r²SCAN with HSE06 band edges gives the InAlAs₂(001)/ScPd₃ interface (remark: this method failed its lab check) a ΦBn of 0.56 eV and a ΦBp of 0.80 eV.
r²SCAN with HSE06 band edges gives NiP on Si(110) (remark: this method failed its lab check) a ΦBn of 0.52 eV and a ΦBp of 0.60 eV.
r²SCAN+rVV10 with HSE06 band edges gives the ThTe(100)/TeO₂(100) interface (remark: this method failed a lab check: a barrier's change between two metals on one substrate) a ΦBn of 2.62 eV and a ΦBp of 1.51 eV.
r²SCAN+rVV10 with HSE06 band edges predicts that Fm-3m Cu(111) on I41/amd TbPO4(100) (remark: this method failed a lab check: a barrier's change between two metals on one substrate; 4f levels left out) has a ΦBn of 3.48 eV and a ΦBp of 4.43 eV.
r²SCAN with HSE06 band edges gives the GaN(0001̄)/Sr interface (remark: this method failed its lab check) a ΦBn of 1.46 eV and a ΦBp of 1.70 eV.
r²SCAN with HSE06 band edges predicts that the AlGaAs₂(001)/Pd interface (remark: this method failed a lab check: a barrier's change between two contacts on one III–V crystal; this method failed a lab check: a barrier's change between two nitrides or other such compounds on Si or Ge) has a ΦBn of 1.01 eV and a ΦBp of 0.73 eV.
r²SCAN with hybrid band edges predicts that amorphous Ho0.7Ga0.3O1.5 on 4H-SiC (remark: a learned potential made the glass; this method failed a lab check: barrier for electrons; 4f levels left out) has an electron barrier height of -0.109 eV.
r²SCAN+rVV10 with HSE06 band edges predicts that the CuMnAs(100)/Tm₂O₂S(0001) interface (remark: this method failed a lab check: a barrier's change between two metals on one substrate; 4f levels left out) has a ΦBn of 1.83 eV and a ΦBp of 2.30 eV.